Computed values

HSE06-D3(BJ)//r²SCAN+rVV10 run on Si(100)-(2×1), with one F on each dimer atom, etch step F2(g) → F (on a further Si) + F (on its neighbour Ge and a further Si), with the surface's Ge-Si parted (the first reaction of F2 near the Si-Ge back bond of (*Ge)2SiF2; once the site has reacted with 1 F2; Ge in place of two of the site's Si neighbours), 1.18 nm² cell (remark: r2SCAN+rVV10 missed its lab check on barriers; another bond may react more easily; the saddle may be that of another motion) finished: activation barrier (from the adsorbed state) = 0.06 eV, transition-state energy (relative to the separated reactants) = 0.02 eV, reverse barrier = 5.39 eV, overall barrier (largest rise from any state to a later one) = 0.06 eV
ωB97M-V//r²SCAN+rVV10 run on α-cristobalite SiO2(101) with 4.9 Si-H per nm², reaction MoOCl4 → MoOCl4* (with its Mo=O added across a bond of the surface's Si, which opens), 1.63 nm² cell (remark: r2SCAN+rVV10 missed its lab check on barriers) finished: activation barrier (from the adsorbed state) = 1.85 eV, transition-state energy (relative to the separated reactants) = 1.30 eV